| Crystal | Symmetry | Case | Method | Remark | Result |
|---|---|---|---|---|---|
| monoclinic Al₃Ga₂BAs₆ | No. 6 | point defect v_Ga⁰ (site 1 of 2), 24-atom cell | GGA-PBEsol | doubtful: the cell, or its vacuum, may be too small for this result | calculated maximum bandgap in the neighbourhood of the Fermi energy 0.917 eV |
| monoclinic Al₃InSc₃N₇ | No. 8 | point defect v_N⁰ (site 1 of 7), 42-atom cell | HSE06 hybrid DFT | - | calculated maximum bandgap in the neighbourhood of the Fermi energy 1.900 eV; calculated ε(lowest unoccupied) − ε(highest occupied) 0.000 eV |